{"compound": "Cs4Cu5In2HfF24", "space_group": "P-1", "method": "r2SCAN+U", "cell volume per atom [Å3/atom]": 16.6}